compound	case	functional	remark	result
a-Ga-Zn-O (cation ratio Ga:Zn = 5:1)	Ga atom (bonded to 4 O; 3.91 Å from the defect) (the lower in coupling of 2 such) at interstitial H (charge -1; as H on metal; nearest metals Ga at 1.6 Å, Ga at 1.7 Å, Ga at 2.8 Å, Ga at 3.0 Å and Ga at 3.1 Å)	LAK on r²SCAN geometries	such values missed their lab check; a learned potential made the glass; usually not the lowest form at this charge	⁷¹Ga quadrupole coupling C_Q (eQV_zz/h) 20.5 MHz
amorphous In-Ga oxide (In:Ga = 1:5)	Ga atom (neighbours O at 1.86, 1.89 and 1.90 Å; H at 1.54 Å; nearest metal Ga at 3.09 Å; 1.54 Å from the defect) at an O vacancy holding one H (charge -1; as H on metal; the missing O was bonded to 3 Ga; nearest metals Ga at 1.7 Å, Ga at 1.8 Å, Ga at 2.2 Å, In at 3.2 Å and Ga at 3.4 Å)	LAK on r²SCAN geometries	such values missed their lab check; a learned potential made the glass; metals trap two of the electrons, and in HSE06 such forms are almost never as stable as charge +1	⁷¹Ga quadrupole coupling C_Q (eQV_zz/h) -15.4 MHz; quadrupolar asymmetry parameter η_Q 0.88